{"formula": "Ni2RhRu", "sg": "I-4m2, no. 119", "case": "(1 0 0)-oriented surface, 3.6 Å slab", "xc": "HSE06", "near-Fermi-level density of states (DOS, window half-width ≈ 0.2 eV) [states/eV per atom]": 0.750}
{"formula": "Al2MnGe", "case": "(001) film, thickness ≈ 8 Å, indices referred to the ordered cell, Ga substituted for the outermost Al", "xc": "PBEsol+SOC", "near-Fermi-level density of states (DOS, window half-width ≈ 0.2 eV) [states/eV per atom]": 0.805, "largest local spin magnetic moment μ_spin [μ_B]": 2.090, "maximum absolute local orbital moment [μ_B]": 0.045}
{"formula": "Ir2ZrSi", "case": "(001) film, thickness ≈ 10 Å, indices referred to the ordered cell, Co substituted for the outermost Ir", "xc": "MS-PBEl", "near-Fermi-level density of states (DOS, window half-width ≈ 0.2 eV) [states/eV per atom]": 0.535, "near-EF spin polarization [%]": -28.22, "largest local spin magnetic moment μ_spin [μ_B]": 1.178}
{"formula": "Ti5Mo3", "sg": "P4/mmm", "case": "(110) surface, 4.5 Å film", "xc": "LDA", "near-Fermi-level density of states (DOS, window half-width ≈ 0.2 eV) [states/eV per atom]": 1.198}
{"formula": "GaZn4Pt5", "sg": "P4/mmm, no. 123", "case": "(1 0 1)-oriented surface, 11.2 Å slab", "xc": "PBEsol", "near-Fermi-level density of states (DOS, window half-width ≈ 0.2 eV) [states/eV per atom]": 0.316}
{"formula": "InCuAuY", "case": "(110) film, approximately 10 Å thick, with Ag on the outermost Au sites", "xc": "LDA", "near-Fermi-level density of states (DOS, window half-width ≈ 0.2 eV) [states/eV per atom]": 0.648}
{"formula": "CuNi3Co2", "sg": "P-3m1, no. 164", "case": "(0001)-oriented surface, 6.1 Å slab", "xc": "r2SCAN+rVV10", "near-Fermi-level density of states (DOS, window half-width ≈ 0.2 eV) [states/eV per atom]": 0.912, "largest local spin magnetic moment μ_spin [μ_B]": 2.017}
{"formula": "Ga4ZnMg3", "sg": "Immm, no. 71", "case": "(1 0 0)-oriented surface, 7.5 Å slab", "xc": "r2SCAN+SOC", "remark": "doubtful", "near-Fermi-level density of states (DOS, window half-width ≈ 0.2 eV) [states/eV per atom]": 0.348}
{"formula": "Au3Pt", "sg": "Pmmm, no. 47", "xc": "r2SCAN-L", "near-Fermi-level density of states (DOS, window half-width ≈ 0.2 eV) [states/eV per atom]": 0.365, "Fermi-surface average of vF [10⁵ m/s]": 7.936}
{"formula": "Bi2Te3-type In2Te3", "sg": "R-3m", "xc": "optB88-vdW", "near-Fermi-level density of states (DOS, window half-width ≈ 0.2 eV) [states/eV per atom]": 0.304}
{"formula": "Nb3Ge2", "sg": "P4/mbm", "case": "(100) surface, 13.6 Å film", "xc": "r2SCAN+D3(BJ)", "near-Fermi-level density of states (DOS, window half-width ≈ 0.2 eV) [states/eV per atom]": 0.536}
{"formula": "In2Au8Ge", "sg": "Immm, no. 71", "case": "(0 0 1)-oriented surface, 11.8 Å slab", "xc": "PBEsol", "remark": "doubtful", "near-Fermi-level density of states (DOS, window half-width ≈ 0.2 eV) [states/eV per atom]": 0.427}
{"formula": "CsCl-type CaPd", "sg": "Pm-3m", "case": "(110) surface, 14.7 Å film", "xc": "PBEsol", "near-Fermi-level density of states (DOS, window half-width ≈ 0.2 eV) [states/eV per atom]": 0.398}
{"formula": "Al8Ti", "sg": "I4/mmm, no. 139", "case": "(1 0 0)-oriented surface, 8.6 Å slab", "xc": "WC", "remark": "doubtful", "near-Fermi-level density of states (DOS, window half-width ≈ 0.2 eV) [states/eV per atom]": 0.652}
{"formula": "AlY3", "sg": "Pm-3m, no. 221", "case": "(1 1 1)-oriented surface, 8.2 Å slab", "xc": "r2SCAN+rVV10", "near-Fermi-level density of states (DOS, window half-width ≈ 0.2 eV) [states/eV per atom]": 1.141}
{"formula": "PdTe", "sg": "R3m", "case": "(11-20) surface, 22.1 Å film", "xc": "PBEsol", "near-Fermi-level density of states (DOS, window half-width ≈ 0.2 eV) [states/eV per atom]": 0.406}
{"formula": "AuNiTi2", "sg": "P4mm, no. 99", "case": "(1 1 0)-oriented surface, 11.1 Å slab", "xc": "PBEsol", "near-Fermi-level density of states (DOS, window half-width ≈ 0.2 eV) [states/eV per atom]": 0.774}
{"formula": "Ni3Ge", "sg": "I4/mmm", "case": "(100) surface, 3.6 Å film", "xc": "rev-vdW-DF2", "remark": "doubtful", "near-Fermi-level density of states (DOS, window half-width ≈ 0.2 eV) [states/eV per atom]": 1.172}
{"formula": "NiSbAs", "sg": "Pmn2_1, no. 31", "xc": "LDA", "near-Fermi-level density of states (DOS, window half-width ≈ 0.2 eV) [states/eV per atom]": 0.405, "VRH shear modulus G [GPa]": 54.14, "VRH Young's modulus [GPa]": 141.5, "isotropic Poisson ratio (VRH)": 0.307, "speed of sound (longitudinal, polycrystalline) [km/s]": 4.952, "speed of sound (shear waves, polycrystal) [km/s]": 2.613}
{"formula": "Nb5WMn4", "sg": "P4/mmm", "xc": "r2SCAN+rVV10", "near-Fermi-level density of states (DOS, window half-width ≈ 0.2 eV) [states/eV per atom]": 0.521}
{"formula": "PtCoFe2", "sg": "I-4m2, no. 119", "case": "(1 0 0)-oriented surface, 5.4 Å slab", "xc": "BEEF-vdW", "near-Fermi-level density of states (DOS, window half-width ≈ 0.2 eV) [states/eV per atom]": 1.091, "near-EF spin polarization [%]": -69.08, "largest local spin magnetic moment μ_spin [μ_B]": 2.959}
{"formula": "Mo2Si3C5", "sg": "Imm2", "case": "(010) surface, 15.3 Å film", "xc": "HSE12s", "near-Fermi-level density of states (DOS, window half-width ≈ 0.2 eV) [states/eV per atom]": 0.267}
{"formula": "Ga2Zn2Y", "sg": "P4/nmm, no. 129", "case": "(1 0 0)-oriented surface, 8.1 Å slab", "xc": "r2SCAN+SOC", "near-Fermi-level density of states (DOS, window half-width ≈ 0.2 eV) [states/eV per atom]": 0.409}
{"formula": "PtZn3", "sg": "I4/mmm", "case": "(100) surface, 3.7 Å film", "xc": "r2SCAN+SOC", "remark": "doubtful", "near-Fermi-level density of states (DOS, window half-width ≈ 0.2 eV) [states/eV per atom]": 0.325}
{"formula": "VTaHfC2", "sg": "R3m, no. 160", "case": "(11-20)-oriented surface, 6.2 Å slab", "xc": "r2SCAN+D3(BJ)-ATM", "near-Fermi-level density of states (DOS, window half-width ≈ 0.2 eV) [states/eV per atom]": 0.537}
{"formula": "Au2U", "sg": "P6/mmm, no. 191", "case": "(10-10)-oriented surface, 16.6 Å slab", "xc": "r2SCAN", "remark": "not the ground state", "near-Fermi-level density of states (DOS, window half-width ≈ 0.2 eV) [states/eV per atom]": 0.942, "near-EF spin polarization [%]": 47.35, "largest local spin magnetic moment μ_spin [μ_B]": 2.963}
{"formula": "Ti3VC3", "sg": "Cmcm", "case": "(001) surface, 10.8 Å film", "xc": "LDA", "near-Fermi-level density of states (DOS, window half-width ≈ 0.2 eV) [states/eV per atom]": 0.517}
{"formula": "Al2MoTi3", "sg": "P-3m1, no. 164", "xc": "MS0", "near-Fermi-level density of states (DOS, window half-width ≈ 0.2 eV) [states/eV per atom]": 0.378}
{"formula": "Fe2LaPN", "sg": "Cmcm, no. 63", "case": "(1 0 0)-oriented surface, 7.5 Å slab", "xc": "AM05", "near-Fermi-level density of states (DOS, window half-width ≈ 0.2 eV) [states/eV per atom]": 0.953}
{"formula": "Co6W7", "sg": "R-3m, no. 166", "case": "(10-11)-oriented surface, 8.1 Å slab", "xc": "r2SCAN+rVV10", "near-Fermi-level density of states (DOS, window half-width ≈ 0.2 eV) [states/eV per atom]": 1.013}
{"formula": "Ta7Mo", "case": "(100) film, about 9 Å thick ({110} on the underlying cubic axes)", "xc": "r2SCAN", "near-Fermi-level density of states (DOS, window half-width ≈ 0.2 eV) [states/eV per atom]": 1.085}
{"formula": "SnZrHf", "sg": "Pnma, no. 62", "case": "(0 0 1)-oriented surface, 13.6 Å slab", "xc": "PBEsol", "near-Fermi-level density of states (DOS, window half-width ≈ 0.2 eV) [states/eV per atom]": 0.964}